Formula; Symmetry; System; Method; Remark; Surface energy per unit area [J/m²]
(001)-oriented TaRhP surface; Pnma; 14.3 Å thick film; hybrid DFT (HSE06); doubtful: it includes the strain energy of another functional's geometry; 2.39
Nb2PdSi2; P4/mbm; (101) surface, 12.7 Å film; PET-MAD-S 1.6 (machine-learned potential); -; 2.39
(110)-oriented Au₅Cu₄Ge surface; P4/mmm; 4.4 Å thick film; BEEF-vdW; doubtful: it includes the strain energy of another functional's geometry; 0.86
(110)-oriented Pd₄AgO₈ surface; C2/m; 15.6 Å thick film; DFT (r2SCAN); -; 0.98
Li2YO6I; R-3; (11-20) surface, 7.7 Å film; DFT-PBEsol; -; 1.48
TaNbNi; Fddd; (100) surface, 5.0 Å film; r2SCAN+SOC; doubtful: it includes the strain energy of another functional's geometry; 2.61
(101̄0)-oriented Mg₃La₃Pt₂Pd surface; P6̄2m; 6.6 Å thick film; hybrid DFT (HSE06); doubtful: it includes the strain energy of another functional's geometry; 1.04
CaHfS3; Pnma; (100) surface, 13.9 Å film; PET-MAD-S 1.6+D3(BJ) (machine-learned potential); -; 0.94
(100)-oriented HfRuPdGa surface; I4̄m2; 10.5 Å thick film; PET-OMAD-S (machine-learned potential); -; 1.82
(0001)-oriented CsMo₃S₃ surface; P6₃/m; 6.6 Å thick film; DFT (LDA); doubtful: it includes the strain energy of another functional's geometry; 1.09
(110)-oriented Sc₃NiZn₂ surface; P4/mmm; 6.8 Å thick film; DFT-PBEsol; -; 1.49
GaAl2As2Sb; Imm2; (010) surface, 6.2 Å film; DFT (LDA); doubtful: it includes the strain energy of another functional's geometry; 0.92
(110)-oriented Si₄C₃Ge surface; Pmc2₁; 8.6 Å thick film; r2SCAN+SOC; doubtful: it includes the strain energy of another functional's geometry; 1.58
(100)-oriented CaCuPtGe₂ surface; I4̄m2; 4.2 Å thick film; DFT-PBEsol; -; 0.98
(010)-oriented Pd₂Cu₃Ga₈ surface; Cmmm; 12.3 Å thick film; DFT (r2SCAN); -; 1.15
Ru2Co3Ni2; Cm; (010) surface, 5.3 Å film; MACE-MPA-0 (machine-learned potential); -; 2.54
(100)-oriented EuCuGa₃ surface; I4mm; 4.2 Å thick film; DFT-PBEsol; not the ground state; 1.18
(001)-oriented Nb₃Ga₂C surface; P4₁32; 7.0 Å thick film; PET-OMAD-S (machine-learned potential); -; 2.45
(110)-oriented Y₈IrZn₂ surface; C2/m; 4.8 Å thick film; hybrid DFT (HSE06); doubtful: it includes the strain energy of another functional's geometry; 0.97
(110)-oriented K₂LiInAs₂ surface; Cmce; 9.9 Å thick film; PET-MAD-S 1.6 (machine-learned potential); -; 0.53
(112̄0)-oriented BaTlAs surface; P3m1; 11.5 Å thick film; DFT (LDA); doubtful: it includes the strain energy of another functional's geometry; 0.60
(100)-oriented VRhAs surface; Pnma; 6.0 Å thick film; DFT-PBEsol; -; 1.65
(010)-oriented Ba₃Pd₂Cu₂ surface; C2/m; 10.9 Å thick film; PET-OMat-S (machine-learned potential); -; 0.55
(112̄0)-oriented Nb₄SnC₂S surface; P6̄m2; 4.9 Å thick film; DFT-PBEsol; -; 2.21
(100)-oriented Sc₂Pt₅Zn surface; Pbam; 13.9 Å thick film; MACE-MPA-0 (machine-learned potential); -; 1.81
HfSnO4; P2/c; (010) surface, 11.5 Å film; r2SCAN+D3(BJ); -; 1.83
CaGa2Al; Pnma; (001) surface, 16.7 Å film; HISS; doubtful: it includes the strain energy of another functional's geometry; 0.95
Ni2AuIn4; R-3m; (10-11) surface, 10.7 Å film; PET-OMat-S (machine-learned potential); -; 0.65
VPd3Cu2; P4/mmm; (101) surface, 13.2 Å film; rMS-RPBEl; doubtful: it includes the strain energy of another functional's geometry; 1.82
Pt2Pd8Sn; C2/m; (001) surface, 11.9 Å film; r2SCAN+rVV10; -; 2.40
(112̄0)-oriented BaPdCuGa surface; R3m; 6.6 Å thick film; MACE-MPA-0 (machine-learned potential); -; 0.69
(101̄0)-oriented Pd₆Ge₂S surface; P6̄2m; 12.0 Å thick film; r2SCAN+SOC; doubtful: it includes the strain energy of another functional's geometry; 1.34